The solute Mn on the (111) surface of rhodium metal (space group Fm-3m, cubic) (unreconstructed, with the B step (close-packed, with a triangular microfacet), on the vicinal (332) surface with terraces 12.3 Å wide, one Mn per 8.0 Å of step, with Mn in place of a step-edge Rh atom) was studied in LDA on rescaled PBEsol geometries, where its magnetic moment on the Mn atom equals 3.4 μ_B.